| Compound | Symmetry | Case | Method | Result |
|---|---|---|---|---|
| Cu6InSn | P-6m2 | Ni substituting for Cu (site 2 of 2), 1 in 18 | DFT (r2SCAN) | lattice parameter a 5.470 Å; c lattice constant 4.295 Å; ⟨d⟩ from the doped site to its 12 NNs 2.673 Å; ΔV_atom/V_atom -0.642 % |
| Li5AlS4 | P21/m | - | hybrid DFT (HSE06) | calculated largest Eg near the Fermi energy 4.690 eV; calculated electronic gap between occupied and empty levels 4.690 eV |
| intermetallic RhNi | I4₁/amd, no. 141 | (100) face, film 9.0 angstroms in thickness | DFT-PBEsol | calculated band gap 0.00 eV |
| Cd₂STe | Cm, no. 8 | neutral Cd monovacancy (site 2 of 4), calculated in a cell of 32 atoms | DFT (r2SCAN) | mean outward displacement of first-shell atoms from the defect site -0.287 Å; largest displacement of a host atom 0.449 Å |
| intermetallic Zr₃Pd₂In | P4/mmm, no. 123 | neutral antisite Pd on the In sublattice, calculated in a cell of 24 atoms | DFT-PBEsol | electronic DOS in a window of about ±0.4 eV centered on the Fermi energy 1.002 states/eV per atom |
| intermetallic Sc₅Pt₄Zn | P4/mmm, no. 123 | (101) face, film 13.0 angstroms in thickness | optB88-vdW | work function φ 3.35 eV |
| intermetallic Ta₂Mn₂NbNi | C2/m, no. 12 | - | BEEF-vdW | calculated band gap 0.00 eV |
| chalcopyrite ZnSnAs₂ | I-42d, no. 122 | Sc incorporated on the Zn sublattice, 25% Sc substitution | rev-vdW-DF2 | calculated electronic gap between occupied and empty levels 0.000 eV |